Computed values

[r²SCAN] Al2SeTe3Zn [P1, no. 1], -1.5% [001] uniaxial strain: static dielectric constant = 9
[r²SCAN] YAl3N4 [Pmm2]: static dielectric constant = 10